Computed values

r2SCAN-D4/SMD//B3LYP-D4 predicts that Si–Si bond rupture in aqueous medium with HF as the etching species (silicon represented by the cluster Si(SiH3)F2–SiH3) (explicit solvation by 3 further H2O, 1 mol dm⁻³ etchant, by an associative mechanism) (remark: this method missed its lab check) has an effective activation Gibbs energy at 25 °C (maximum rise above the lowest preceding minimum, reactants included) of 65.5 kJ/mol and a log10(k_Eyring/s⁻¹) per bond at 25 °C with 1 mol/L etchant of 1.3.

ωB97M-V/C-PCM//B3LYP-D4 predicts that the aqueous cleavage of the Si-O bond of Si(CH3)3-OSi(OH)3 (a cluster model of a silylated oxide or low-k film) by HF with H3PO4 (3 further explicit waters, etchant at 1 mol/L, its parts already together, direct path with no adduct) (remark: this method missed its lab check) has an effective activation Gibbs energy at 25 °C (maximum rise above the lowest preceding minimum, reactants included) of 102.6 kJ/mol and a base-10 logarithm of the per-bond Eyring rate in s⁻¹ at 25 °C and a pre-associated etchant concentration of 1 mol L⁻¹ of -5.2.

DLPNO-CCSD(T)/CBS//B3LYP-D4 plus ωB97M-V/SMD solvation gives the aqueous reaction of H3PO4 with Si(NH2)2(OH)–NHSiH3 (a molecular model of silicon nitride) to cleave the Si–N linkage (3 additional explicit waters, etchant concentration 1 mol/L, associative mechanism, alternative to the lowest-energy path located) (remark: this method missed its lab check; ωB97M-V's Si-N barriers are far below those from measured etch rates) an effective activation Gibbs energy at 25 °C (maximum rise above the lowest preceding minimum, reactants included) of 70.3 kJ/mol.

ωB97M-V/SMD//B3LYP-D4 gives the oxidation of the Si-Sn bond in the SiGeSn cluster model SiH3-SnH3 by aqueous peracetic acid (microsolvated by 3 additional waters, 1 mol/L etchant, concerted oxidation) (remark: this method missed its lab check) an effective activation Gibbs energy at 25 °C (maximum rise above the lowest preceding minimum, reactants included) of 107.1 kJ/mol, a log10(k_Eyring/s⁻¹) per bond at 25 °C with 1 mol/L etchant of -6.0 and a common logarithm of the per-bond second-order rate constant k2 in L mol⁻¹ s⁻¹ (Eyring theory, 25 °C, infinite dilution) of -6.0.